First-principles data

Formula	Symmetry	Case	Theory	Remark	Result	experiment
stannite Cu2HgSiTe4	I-42m	-2% [100] uniaxial strain	PET-MAD-S 1.6 (machine-learned potential)	-	energy relative to the unstrained cell 1.336 meV/atom; uniaxial stress, positive in tension -0.725 GPa	-
BaSnBi2	Cmcm	under biaxial strain of +3% in the (100) plane	MACE-MPA-0 (machine-learned potential)	-	energy relative to the unstrained cell 5.054 meV/atom; mean in-plane stress, positive in tension 0.739 GPa	-
CaC2N2S2	C2/c	-	B3LYP	-	computed smallest direct gap 5.115 eV	-
PbHfSiO5	C2/c	on the lattice of CaHfSiO5	r2SCAN meta-GGA	-	mean electron effective mass 1.15 m_e	-
SrAg2Pd	Cmcm	-	r2SCAN meta-GGA	-	volume 22 Å³/atom	-
ScInS2	P63/mmc	under biaxial strain of +1% in the (10-10) plane	HSE06 hybrid DFT	-	computed smallest direct gap 2.174 eV; hole mass (harmonic mean over directions) 0.300 m_e; energy relative to the unstrained cell 1.569 meV/atom; mean in-plane stress, positive in tension 1.095 GPa	-
WZrSe3Te	P-3m1	-	rev-vdW-DF2	-	density of states within about 0.4 eV of the Fermi level 0.262 states/eV per atom	-
Ba4YBiO8	Cmmm	-	HSE06 hybrid DFT	-	volume 18 Å³/atom	-
Ti2IrSi2	P4/mbm	-	HSE06 hybrid DFT	without LO-TO splitting	highest zone-center phonon frequency 495 cm-1	-
Zr2NiGeSi	C2/m	-	r2SCAN meta-GGA	-	density of states within about 0.2 eV of the Fermi level 0.554 states/eV per atom	-
CoPd3Pt3	R3m	-	r2SCAN meta-GGA	-	computed band gap 0.0 eV	-
In3AlO6	Cmc21	-	DFT (PBEsol)	without LO-TO splitting	highest zone-center phonon frequency 770 cm-1	-
NpS2	P4/nmm	-	mBEEF	doubtful: it includes the strain energy of another functional's geometry	formation energy -1.0 eV/atom	-
P4SO6	P21/c	at 2 GPa	r²SCAN+rVV10	-	computed smallest direct gap 3.390 eV	-
Cr2Ga	I4/mcm	-	DFT (PBEsol)	-	reflectance at 589 nm 61.12 %; refractive index at 193 nm 2.155; extinction coefficient at 193 nm 2.239	-
RbPb2F5	I4/mmm	-	r²SCAN+rVV10	-	lowest optical phonon at the zone centre (negative if imaginary) 60.02 cm⁻¹	-
C2H3AuClN	P21/m	at 2 GPa	r²SCAN+D3(BJ)	without LO-TO splitting	highest zone-center phonon frequency 3129 cm-1	-
NpPd2Si2	I4/mmm	+1.2% biaxial strain in the (110) plane	CHGNet 0.3.0 (machine-learned potential)	not the ground state	energy relative to the unstrained cell 1.907 meV/atom; mean in-plane stress, positive in tension 1.444 GPa	-
ZrTa3C3Si	R3m	-	DFT (PBEsol)	-	volume 13 Å³/atom	-
CuGe2P3	Imm2	-	r²SCAN-L	-	computed band gap 0.0 eV	CuGe2P3 (phase not stated): band gap = 0.9 eV (298 K)
GeCl3	R-3	at 4 GPa	G0W0+BSE	-	binding energy of the lowest direct exciton 1.172 eV; energy of the lowest bright exciton 5.677 eV; onset of strong absorption (10 per μm) 5.510 eV; reflectance at 589 nm 9.175 %; refractive index at 589 nm 1.869	-
MoPt3	Pm-3m	+1.5% biaxial strain in the (001) plane	PBEsol+SOC	-	net magnetic moment 0.4 μB/atom	-
Na2AgP	Cmcm	-	revPBE0	-	volume 22 Å³/atom	-
NiTaNb2W4	C2/m	-2% biaxial strain in the (001) plane	r2SCAN meta-GGA	-	computed band gap 0.0 eV	-